Calculated properties

BaZrO3 (I4/mcm); DFT (r2SCAN); computed band gap 3.7 eV; vs measured: BaZrO3 (cubic perovskite, Pm-3m): band gap = 5.3 eV
Y3As2Bi (#164); hybrid DFT (HSE06); computed band gap 0.0 eV
In5Ga2BN8 (#156); DFT (PBEsol); computed band gap 0.0 eV
PbMg2S3 (#156); PBE0; computed band gap 2.9 eV
C2N4O4Te3 (#15); HSE06+D3; computed band gap 1.3 eV
U2NBiS2 (#115); DFT (r2SCAN); computed band gap 0.0 eV
ordered MgS0.25Se0.5Te0.25 (#42); GW (G₀W₀@HSE06); computed band gap 4.1 eV
ScGaO3 (#167); hybrid DFT (HSE06); computed band gap 5.6 eV
Pd4PtSe (#12); DFT (r2SCAN); computed band gap 0.0 eV
ScTa5 (#12); hybrid DFT (HSE06); computed band gap 0.0 eV
WRu3CoSi5 (P4mm), +1.2% biaxial strain in the (001) plane; DFT (PBEsol); computed band gap 0.0 eV
Ir2AgZn5 (#139), [100] axis strained uniaxially by +1%; AM05; computed band gap 0.0 eV
PtNi3Si4 (#36), +1.5% shear deformation between [100] and [010]; optB88-vdW; computed band gap 0.0 eV
Ag2GeSTe2 (#36), [100] axis strained uniaxially by +0.8%; DFT (r2SCAN); computed band gap 0.2 eV
CdCuZn2O4 (P2/m), at 12 GPa; DFT (r2SCAN); computed band gap 0.0 eV
LiH2I (#11), -0.75% biaxial strain parallel to (001); revPBE0; computed band gap 6.7 eV